elementary step Si2Cl6* → 2 SiCl3* on a NiSi2(111) slab with Si termination and 5.2 CH2CHCH2/nm² precoverage, slab cell with a surface area of 1.15 nm²; rev-vdW-DF2 (remark: the layer has a lower arrangement that the search missed; the barrier may be too high, as the path starts above the reactants' lowest state; the surface itself rearranges; the layer rearranges into a higher form than its reference, and a lower one may exist; the search may have missed a lower arrangement of the layer; the barrier may be too low, as DFT didn't follow the whole path); length of the breaking Si-Si bond at the TS 3.00 Å; magnitude of the TS imaginary frequency with the slab atoms held fixed 193 cm^-1; Q_ads^TS (Bader, net) -0.57 e; E_ZPE(TS) − E_ZPE(IS) -0.04 eV